Simulation summary

Formula; Space group; Case; Method; Remark; Result
Sr2SeSO6; Pm; 1 + 1 superlattice; PBEsol; doubtful; hole effective mass m_h* harmonically averaged over directions 2.719 mₑ
WSeTe; -; ultrathin sheet; HSE06@PBE; doubtful; electron affinity 3.52 eV
TiTaMo₂; No. 12; -; PBE; -; E_f -0.07 eV/atom
Sc₂Ag₄MgAl; No. 123; m/n superlattice, m = 1, n = 1; PET-OMAD-S (machine-learned potential); -; average volume per atom 17.8 A^3/atom